First-principles data

1. ZrMoGeS6 (space group P3m1): rVV10 atomic volume 20.4 Å³ per atom